- Ge2SiAs3 (C2/m), at 600 K: r2SCAN+rVV10 median velocity of phonons carrying heat along the best-conducting direction 2.0 km s⁻¹, median relaxation time of heat-carrying phonons along the highest-κ direction 19 ps
- Sc2Se2S (Immm), at 600 K: r2SCAN median velocity of phonons carrying heat along the best-conducting direction 2.2 km s⁻¹, median relaxation time of heat-carrying phonons along the highest-κ direction 5.8 ps
- BiScSe3 (P21/m), at 600 K: r2SCAN+rVV10 κ-weighted median phonon group velocity for transport along the least conductive direction 1.0 km s⁻¹, median phonon lifetime (heat-carrying modes, minimum-κ direction) 16 ps
- γ-orthorhombic B, at 300 K: r2SCAN median velocity of phonons carrying heat along the best-conducting direction 9.2 km s⁻¹, median relaxation time of heat-carrying phonons along the highest-κ direction 32 ps
- BaCuInSe3 (Cmcm, No. 63), at 300 K: r2SCAN+rVV10 κ-weighted median phonon group velocity for transport along the least conductive direction 1.2 km s⁻¹, median phonon lifetime (heat-carrying modes, minimum-κ direction) 8.4 ps
- Ba3In2As4 (C2/m, No. 12), at 300 K: r2SCAN+rVV10 median velocity of phonons carrying heat along the best-conducting direction 1.1 km s⁻¹, median relaxation time of heat-carrying phonons along the highest-κ direction 8.4 ps
- CaZnAsF (P4/nmm, No. 129), at 300 K: r2SCAN κ-weighted median phonon group velocity for transport along the least conductive direction 1.9 km s⁻¹, median phonon lifetime (heat-carrying modes, minimum-κ direction) 26 ps
- AgV2O6 (P-1), at 300 K: r2SCAN κ-weighted median phonon group velocity for transport along the least conductive direction 1.5 km s⁻¹, median phonon lifetime (heat-carrying modes, minimum-κ direction) 3.6 ps